Simulation summary

At the r2SCAN level, the (10-10) Sc4PdNi2Zn surface (R-3m) (3.9 Å thick) shows a D(E) averaged from about 0.2 eV below to about 0.2 eV above E_F of 0.737 states/eV per atom.
According to r2SCAN, the (010) Ti2CrCN2 surface (Immm) (8.3 Å thick) has a D(E) averaged from about 0.2 eV below to about 0.2 eV above E_F of 0.274 states/eV per atom, a spin polarisation near the Fermi level of 17.57 % and a highest spin moment of any atom of 2.628 μ_B.
According to HISS, the (100) Sr2Ag2Ga surface (C2/c) (5.0 Å thick) has a D(E) averaged from about 0.2 eV below to about 0.2 eV above E_F of 0.620 states/eV per atom.
At the PBEsol level, the (001) CeTiGe surface (I4/mmm) (7.9 Å thick) shows a D(E) averaged from about 0.2 eV below to about 0.2 eV above E_F of 3.547 states/eV per atom, a spin polarisation near the Fermi level of 50.04 % and a highest spin moment of any atom of 0.700 μ_B.
According to r2SCAN, the (10-10) surface of WRh5 (P-62m) (12.2 Å film) has a D(E) averaged from about 0.2 eV below to about 0.2 eV above E_F of 1.230 states/eV per atom.
At the PBEsol level, Y6FeSn2 (P-62m) shows a D(E) averaged from about 0.2 eV below to about 0.2 eV above E_F of 0.821 states/eV per atom, a spin polarisation near the Fermi level of -1.10 %, a Hill shear modulus of 32.19 GPa, a Hill-averaged Young's modulus of 81.67 GPa, an elastic constant C11 of 103.3 GPa and an elastic constant C12 of 31.26 GPa.
At the PBEsol level, the (100) BaAg2BiAs surface (P4/nmm) (7.0 Å thick) (remark: doubtful) shows a D(E) averaged from about 0.2 eV below to about 0.2 eV above E_F of 0.592 states/eV per atom.
At the PBEsol level, the (010) TaNb2W2Mo surface (Amm2) (9.0 Å thick) shows a D(E) averaged from about 0.2 eV below to about 0.2 eV above E_F of 0.869 states/eV per atom.
At the r2SCAN level, the (11-20) PtPdAgB surface (R3m) (4.6 Å thick) shows a D(E) averaged from about 0.2 eV below to about 0.2 eV above E_F of 0.399 states/eV per atom.
At the r2SCAN level, the (010) Zr3C2O surface (C2/m) (4.9 Å thick) shows a D(E) averaged from about 0.2 eV below to about 0.2 eV above E_F of 0.284 states/eV per atom.
At the r2SCAN level, the (0001) Co2GaGe2 surface (P-3m1) (9.4 Å thick) shows a D(E) averaged from about 0.2 eV below to about 0.2 eV above E_F of 0.531 states/eV per atom.
At the r2SCAN level, PtHg (P4/mmm) shows a D(E) averaged from about 0.2 eV below to about 0.2 eV above E_F of 0.248 states/eV per atom and a mean magnitude of the group velocity on the Fermi surface of 11.21 10⁵ m/s.
At the r2SCAN level, the (110) MgPtPdAl surface (F-43m) (4.4 Å thick) shows a D(E) averaged from about 0.2 eV below to about 0.2 eV above E_F of 0.435 states/eV per atom.
According to PBEsol, the (100) Mn2Zn5 surface (C2/c) (11.7 Å thick) (remark: not the ground state) has a D(E) averaged from about 0.2 eV below to about 0.2 eV above E_F of 0.666 states/eV per atom, a spin polarisation near the Fermi level of -49.06 % and a highest spin moment of any atom of 2.921 μ_B.
According to HSE06, the (100) Zr3N2 surface (Immm) (9.8 Å thick) has a D(E) averaged from about 0.2 eV below to about 0.2 eV above E_F of 0.467 states/eV per atom.
At the HSE06 level, the (11-20) PtNi3Al6 surface (P3m1) (4.1 Å thick) shows a D(E) averaged from about 0.2 eV below to about 0.2 eV above E_F of 0.542 states/eV per atom.
According to r2SCAN+rVV10, Pt4NiAu (P4/mmm) has a D(E) averaged from about 0.2 eV below to about 0.2 eV above E_F of 0.791 states/eV per atom and a highest spin moment of any atom of 1.076 μ_B.
According to r2SCAN, the (100) LaZrNbN3 surface (P2_1/m) (11.2 Å thick) has a D(E) averaged from about 0.2 eV below to about 0.2 eV above E_F of 0.384 states/eV per atom.
At the LDA level, the (110) surface of Ta2MoFe (Fm-3m) (8.8 Å film) shows a D(E) averaged from about 0.2 eV below to about 0.2 eV above E_F of 0.895 states/eV per atom.
At the AM05 level, the (001) surface of Nb3CN2 (Immm) (18.8 Å film) shows a D(E) averaged from about 0.2 eV below to about 0.2 eV above E_F of 0.432 states/eV per atom.
At the LDA level, a film with its surfaces parallel to the (10-10) planes of La2Ir (approximately 11 Å thick, with Lu on the outermost La sites) shows a D(E) averaged from about 0.2 eV below to about 0.2 eV above E_F of 0.728 states/eV per atom.
At the r2SCAN+SOC level, the (100) Pt8Ge surface (I4/mmm) (12.4 Å thick) shows a D(E) averaged from about 0.2 eV below to about 0.2 eV above E_F of 0.995 states/eV per atom.
According to HSE06, a film with its surfaces parallel to the (001) planes of La2SnO (~9 Å thick, indexed on the ordered crystal's axes, outermost La replaced by Lu) has a D(E) averaged from about 0.2 eV below to about 0.2 eV above E_F of 0.176 states/eV per atom.
At the HISS level, the (110) surface of TaPt2Si3 (Pmc21) (10.0 Å film) shows a D(E) averaged from about 0.2 eV below to about 0.2 eV above E_F of 0.254 states/eV per atom.